Calculated properties

[revPBE] L12-ordered Pt3Co: spin moment at the Co site = 2.16 μB, spin moment at the Pt site = 0.12 μB; vs observed: ordered moment 1.64 μB (L1_2 ordered, for Co, bulk, chemically ordered, polarized neutron scattering), ordered moment 0.26 μB (L1_2 ordered, for Pt, bulk, chemically ordered, polarized neutron scattering)
[PBE0] rock-salt LaTe (space group Fm-3m): formation energy per atom = -1.82 eV atom⁻¹; vs observed: formation enthalpy -279.2 kJ/mol (298 K, Knudsen effusion mass spectrometry)
[optB88-vdW] Sn2K2S5 (space group C2/c, monoclinic): V/N = 26.6 Å³ per atom
[LDA] BiTeI (bismuth telluroiodide) (space group P3m1, trigonal) (remark: the highest polar mode's): TO phonon wavenumber at the Brillouin zone centre = 152 cm⁻¹